Computed values

compound	space group	method	result	experimental value
monoclinic Mg2NiMn3O8	C2/m	r²SCAN	energy of formation -2.21 eV per atom	-
cubic IrSiSb	P213	PBE	volume 20.2 Å³ per atom	-
hexagonal Cs2NbVBr6	P-6m2	r2SCAN+U+rVV10	density 4.72 g/cm³	-
monoclinic ZrI2	P21/m	HSE06	calculated band gap 0.80 eV	ZrI2 (α (β-MoTe2 type), P21/m): band gap 0.1 eV (approximate, electrical)